Compound, Symmetry, Case, expt., Functional, Remark, Result
L21 InPd2Sc, -, "(110) surface, film thickness 4.6 Å", -, vdW-DF3-opt1, -, average DOS within approximately ±0.2 eV of the Fermi level 0.575 states/eV per atom
Ca2SrZn2, -, "thin film exposing the (100) face, thickness ≈ 9 Å, indices referred to the ordered cell", -, GAM, -, vacuum work function 2.8 eV
SrScP, P4/nmm, "Cl substituting for P, 1 in 8", -, r2SCAN+rVV10, -, substitutional energy 0.5 eV
NaGdS2 (sodium gadolinium sulfide), R-3m, -, -, mBEEF, -, highest spin magnetic moment among all atomic sites 6.839 μ_B
BeSeTe3Zn3, Cm, "(010) surface, film thickness 8.3 Å", -, r2SCAN meta-GGA, -, E_vac − E_CBM 3.1 eV
ClHNiO, R3m, -, -, r2SCAN meta-GGA, -, magnetic moment per atom 0.5 Bohr magnetons per atom
Hf4Se9SnTe, Cm, "neutral Hf-site vacancy (site 3 of 4), 30-atom host supercell, chemical potentials taken from the elemental phases", -, rVV10, "doubtful: the cell, or its vacuum, may be too small for this result", defect formation energy 5.5 eV
MnCo5Ga2, I4/mmm, "(100) surface, 10.0 Å film", -, HSE06 hybrid DFT, -, average DOS within approximately ±0.2 eV of the Fermi level 0.215 states/eV per atom; electron spin polarization in an energy window around E_F 23.10 %; highest spin magnetic moment among all atomic sites 4.084 μ_B
Ba2InSe4, P2_1/m, -, -, HSE06 hybrid DFT, -, calculated band-gap energy 0.0 eV
Ag2Al2Co, Fmmm, -, -, DFT-LDA, -, average DOS within approximately ±0.4 eV of the Fermi level 0.831 states/eV per atom; electron spin polarization in an energy window around E_F -55.67 %; highest spin magnetic moment among all atomic sites 1.609 μ_B
c-diindium trioxide, -, "substitutional Gd impurity at the In site (site 2 of 2), substituted fraction x = 1/16", -, PBEsol+SOC, -, cell spin magnetic moment 6.954 μ_B; highest spin magnetic moment among all atomic sites 6.731 μ_B; maximum absolute local orbital moment 0.017 μ_B
Ba2Sn3O8, C2/m, "(110) surface, 17.1 Å film", -, HSE06 hybrid DFT, -, ionization potential 5.9 eV
Br6CsPbTl, P312, "(11-20) surface, film thickness 11.3 Å", -, r2SCAN meta-GGA, -, ionization potential 6.7 eV
Ag4Tl4S6TeSe, P1, -, -, MS1, doubtful: it includes the strain energy of another functional's geometry, ΔH_f -0.1 eV per atom
orthorhombic silicon(IV) selenide, -, "substitutional Ir impurity at the Si site, substituted fraction x = 1/12", undoped SiSe2 (phase not stated): band gap 2.4 eV, HSE06+D3(BJ), doubtful, calculated maximum gap around the Fermi energy 1.150 eV
orthorhombic copper metagermanate, Pmma, -, -, PBEsol+SOC, not the ground state, highest spin magnetic moment among all atomic sites 0.613 μ_B; maximum absolute local orbital moment 0.038 μ_B
B4Ca2Ir5, Fmmm, "neutral Ir-site vacancy (site 3 of 3), supercell size: 44 atoms", -, r2SCAN meta-GGA, -, average DOS within approximately ±0.4 eV of the Fermi level 0.304 states/eV per atom
S2SeTe2Zn5, R3m, "neutral S-site vacancy (site 2 of 2), supercell size: 40 atoms", -, MS-PBEl, -, calculated maximum gap around the Fermi energy 0.353 eV; calculated energy separation between the highest filled and lowest empty states 0.353 eV
BiBr6InRb2, R3, "substitutional Ba impurity at the Rb site (site 1 of 2), substituted fraction x = 1/6", -, DFT-LDA, doubtful: it includes the strain energy of another functional's geometry, substitutional energy -0.4 eV
ScIn6GaN8, Pm, "neutral N vacancy (site 7 of 8), 32-atom cell", -, HLE16, -, calculated maximum gap around the Fermi energy 1.190 eV; calculated energy separation between the highest filled and lowest empty states 0.000 eV
AlCrMn2, P4/mmm, -, -, DFT (PBEsol), -, magnetic moment per atom 0.2 Bohr magnetons per atom
Cs2AuAs, Cmcm, -, -, HSE06 hybrid DFT, -, lattice parameter along the a axis 11.17 Å; unit cell dimension b 7.873 Å; c lattice constant 6.865 Å; density ρ 5.914 g cm⁻³; average distance from each atom to its closest neighbor 3.117 Å; average distance between As and its 2 nearest neighbours 2.501 Å
Ga3Rh4SnSr2, P-4m2, "neutral Sn-on-Rh antisite (site 1 of 3), 30-atom host supercell, chemical potentials taken from the elemental phases", -, SCAN, doubtful: it includes the strain energy of another functional's geometry, defect formation energy 1.3 eV
AlCoCuTa, P4mm, "(110) surface, film thickness 8.0 Å", -, r2SCAN meta-GGA, -, average DOS within approximately ±0.2 eV of the Fermi level 0.667 states/eV per atom
Pb5CdSe3Te3, P3m1, "neutral Te vacancy (site 3 of 3), 36-atom cell", -, HSE06 hybrid DFT, -, average outward breathing displacement of the defect's nearest neighbours -0.149 Å; largest host-atom relaxation distance 0.411 Å
Nb3O8V, Pm, -, -, DFT-LDA, -, magnetic moment per atom 0.2 Bohr magnetons per atom
Heusler AlAu2Sc, -, "(110) surface, film thickness 6.9 Å", -, vdW-DF-cx, doubtful, average DOS within approximately ±0.2 eV of the Fermi level 0.542 states/eV per atom
CdMg2O4Zn, Pm, "neutral Mg-site vacancy (site 1 of 4), supercell size: 32 atoms", -, WC, -, cell spin magnetic moment 2 μ_B; highest spin magnetic moment among all atomic sites 0.542 μ_B
pyrite-type plumbic oxide, -, "(110) surface, film thickness 7.6 Å", -, DFT-LDA, -, ionization potential 7.3 eV
Rb2PdSSe, Cm, -, -, sX-LDA, -, calculated band-gap energy 1.6 eV
A15 V3Pt, Pm-3n, "Ru substituting for V, 1 in 24", -, HSEsol, -, average DOS within approximately ±0.4 eV of the Fermi level 0.752 states/eV per atom
TiNbMo, P3m1, "(11-20) surface, 8.9 Å film", -, DFT (PBEsol), -, surface energy 2.4 J/m²